{"formula": "CaFeMoO₄", "sg": "No. 26", "xc": "r2SCAN+U", "energy of formation [eV/atom]": -2.3}
{"formula": "Ga₂O(CN₂)₂", "sg": "No. 147", "xc": "r2SCAN+rVV10", "energy of formation [eV/atom]": -0.4}
{"formula": "NiAuO2(NO3)", "sg": "Pbca", "xc": "r2SCAN+rVV10", "energy of formation [eV/atom]": -0.5}
{"formula": "CuInZrTe₄", "sg": "No. 156", "xc": "r2SCAN+rVV10", "energy of formation [eV/atom]": -0.6}
{"formula": "Y₃Co₆Al₂", "sg": "No. 229", "xc": "r²SCAN", "energy of formation [eV/atom]": -0.3}
{"formula": "B5AsN4", "sg": "P1", "xc": "r2SCAN+rVV10", "energy of formation [eV/atom]": -1.1}
{"formula": "half-Heusler VNiSb", "xc": "r²SCAN", "energy of formation [eV/atom]": -0.2}
{"formula": "NaSbN₂", "sg": "No. 122", "xc": "r²SCAN", "energy of formation [eV/atom]": 0.1}
{"formula": "Bi₂SiS₅", "sg": "No. 4", "xc": "r2SCAN+rVV10", "energy of formation [eV/atom]": -0.5}
{"formula": "YZn3GaBi4", "sg": "P1", "xc": "r2SCAN+rVV10", "energy of formation [eV/atom]": -0.2}
{"formula": "BaMg₂P₂", "sg": "No. 139", "xc": "HSEsol", "energy of formation [eV/atom]": -1.0}
{"formula": "NbV₃Cr₄Al₄", "sg": "No. 164", "xc": "GGA-PBEsol", "energy of formation [eV/atom]": 0.0}